Computed values

[rev-vdW-DF2//r2SCAN+rVV10] amorphous-phase Al2O3, θ(F) = 7.2 nm⁻², reaction Al(HCOO)3* → Al vacancy + Al(HCOO)3(g) at a top Al atom (originally bonded to 2 O and 2 F), surface unit cell of 1.11 nm² (remark: not checked against measurements; one patch of a glass that a learned potential made; the surface is metastable, as it has a lower form): desorption energy of the etch product = 3.06 eV
[r2SCAN+rVV10] α-AlF3 (11-20) surface, reaction Al(CH3)* + 2 F* → Al vacancy + AlF2(CH3)(g) at a top Al atom (originally bonded to 5 F), surface unit cell of 1.39 nm² (remark: not checked against measurements): desorption energy of the etch product = 4.17 eV
[rev-vdW-DF2//r2SCAN+rVV10] surface-chlorinated monoclinic HfO2(-111) (Cl coverage: 9.2 atoms/nm²), reaction Hf(NH3)* + 4 Cl* → Hf vacancy + HfCl4(NH3)(g) at a top Hf atom (originally bonded to 4 O and 3 Cl), surface unit cell of 1.31 nm² (remark: not checked against measurements; includes the strain of a crowded layer; may include a rearrangement of the surface): desorption energy of the etch product = 1.65 eV
[ωB97M-V//r2SCAN+rVV10] HfF4(100) with one added HfF4 unit, reaction Hf(hfac)* + 3 F* → HfF3(hfac)(g) at the added Hf atom (originally bonded to 6 F), surface unit cell of 1.52 nm² (remark: not checked against measurements): desorption energy of the etch product = 2.71 eV